{"formula": "wurtzite cadmium telluride(10-10)", "case": "16.2 Å film", "experimental value": "CdTe (zinc blende, F-43m): electron affinity = 4.28 eV (300 K)", "xc": "DFT (PBE)", "EA [eV]": 4.22}